DFT results

1. PdSnBr6 (palladium tin bromide) (R3, no. 146): hybrid DFT (HSE06) calculated Eg (direct) 1.18 eV
2. Cs2NiAs2 (cesium nickel arsenide) (Cmcm, no. 63): DFT (r2SCAN) V/N 32.4 Å³ per atom
3. Ca-Ir-Au compound Ca2IrAu (P4/mmm, no. 123): DFT (r2SCAN) E_f -0.53 eV atom⁻¹
4. TlCu3Se2 (thallium copper selenide) (P-3m1, no. 164): r²SCANh magnetic moment 0.00 μB per atom
5. OH2SCl4 (P1, no. 1): r²SCAN+D3 V/N 19.7 Å³ per atom
6. Co-Zn-Sn compound Co3ZnSn2 (P6/mmm, no. 191): DFT (r2SCAN) density 8.02 g cm⁻³, formation energy with respect to competing phases 103 meV atom⁻¹, atomisation energy per atom 3.61 eV atom⁻¹, density of states at the Fermi energy 0.50 per eV per atom
7. Cs2CdBr4 (cesium cadmium bromide) (Ama2, no. 40): hybrid DFT (HSE06) calculated Eg (direct) 4.73 eV
8. Rb2ReF6 (rubidium rhenium fluoride) (Fm-3m, no. 225): r²SCAN+rVV10 magnetic moment 0.00 μB per atom
9. Tl2CdSnSe4 (I-42m): r²SCAN+rVV10 magnetic moment 0.00 μB per atom
10. Cs2RbYF6 (cesium rubidium yttrium fluoride) (P2_1/c, no. 14): hybrid DFT (HSE06) calculated electronic band gap 8.54 eV
11. Ca-Cu-Zn-Al compound Ca3Cu3ZnAl (Cmc2_1, no. 36): DFT (r2SCAN) density 4.02 g cm⁻³, formation energy with respect to competing phases 45 meV atom⁻¹, atomisation energy per atom 3.06 eV atom⁻¹, density of states at the Fermi energy 0.59 per eV per atom
12. Cs2CrSiN4 (F-43m, no. 216): derived from the RPA on formation and cohesion (on PBEsol's orbitals) ΔEf per N atom (RPA) -1.07 eV
13. La3N2Br3 (C2/m, no. 12): hybrid DFT (HSE06) V/N 28.5 Å³ per atom
14. CsCaGeSe3 (P-31m, no. 162): DFT (PBE) density 3.93 g cm⁻³, atomisation energy per atom 3.53 eV atom⁻¹
15. FeO2 (iron oxide) (P2/c, no. 13): DFT (r2SCAN) E_f -1.38 eV atom⁻¹
16. HgSnAs2 (I-42d): DFT (PBE) E_f -0.02 eV atom⁻¹
17. CsBa2CrTe4 (cesium barium chromium telluride) (C222_1, no. 20): DFT (r2SCAN) V/N 40.3 Å³ per atom
18. Hg(SCN)Cl (Pnma, no. 62): r²SCAN+D4 V/N 21.6 Å³ per atom
19. half-Heusler ZrRhBi, gap: HSE06, wavelength: 589, thickness: 500: HSE06 (with PBE's spin-orbit coupling added) calculated difference between the minimum direct and fundamental band gaps including spin–orbit coupling 0.51 eV
20. FeNb2S4 (iron niobium sulfide) (Pc, no. 7): r²SCAN+rVV10 formation energy with respect to competing phases 37 meV atom⁻¹
21. Ca(BH4)2 (P42/m): hybrid DFT (HSE06) E_f -0.37 eV atom⁻¹
22. Rb3PdF5 (rubidium palladium fluoride) (P4/mbm, no. 127): r²SCAN+rVV10 E_f -2.51 eV atom⁻¹
23. Rh2Si (rhodium silicide) (P-62m, no. 189): DFT (r2SCAN) V/N 13.5 Å³ per atom
24. MnRuPt8 (P4/m): DFT (r2SCAN) largest local moment 4.02 μ_B, magnetisation μ0M 0.00 T, modulus of the electron spin polarization P(EF) 0.0 %, magnetic energy difference ΔE = E_other − EFM (lowest-energy other order) -13 meV per magnetic atom